Computed values

## trigonal ZrNaCsF6 (P312)
r²SCAN results
static dielectric constant: 5.2

## chalcopyrite lithium indium telluride (I-42d), (110) plane strained biaxially by +0.8%
PBEsol results
static dielectric constant: 10.1
observed: unstrained LiInTe2 (tetragonal, I-42d): static permittivity 7.9